Calculated properties

| compound | symmetry | theory | result |
|---|---|---|---|
| Na2ZnPH | P21/m | r2SCAN shifted to the HSE06 gap | refractive index at long wavelengths 2.43; electronic permittivity 5.92; refractive index at 589 nm 2.65; birefringence at long wavelengths 0.233; birefringence at 589 nm 0.329; onset of direct absorption at 1 per μm 2.73 eV |
| NH4ZrSnF7 | Pmna | DFT (r2SCAN) | energy above hull 0.0 meV/atom; cohesive energy 4.49 eV/atom; density 3.78 g/cm³; formation energy with spin-orbit coupling -2.396 eV/atom |
| NiTh5Se4 | I4/m | r2SCAN+rVV10 | electrons per atom (filled shells, Se 4p) 4.2; band centre from the Fermi level (filled shells, Se 4p) -4.96 eV |
| MnVO(PO4) | P-1 | r2SCAN+U | mean Bader charge (Mn) 1.54 e; mean Bader charge (V) 2.01 e; mean Bader charge (P) 3.88 e; mean Bader charge (O) -1.49 e |
| thallium molybdenum bromide TlMoBr6 | P-1 | hybrid DFT (HSE06) | computed least direct gap 1.00 eV |
| C17H10F5FeNO | P21 | r2SCAN+rVV10 | volume 9.7 Å³/atom |
| Ta-Rh-Pt compound TaRh2Pt | P4/mmm | DFT (r2SCAN) | wavelength (dip in reflectance) 740 nm; reflectance (dip in reflectance) 51 % |
| Ti-Ta-W compound Ti5Ta4W2 | P-1 | DFT (r2SCAN) | electrons per atom (filled shells, Ti 3d) 2.9; band centre from the Fermi level (filled shells, Ti 3d) -1.20 eV; electrons per atom (filled shells, Ta 5d) 4.1; band centre from the Fermi level (filled shells, Ta 5d) -1.86 eV; electrons per atom (filled shells, W 5d) 5.1; band centre from the Fermi level (filled shells, W 5d) -2.01 eV |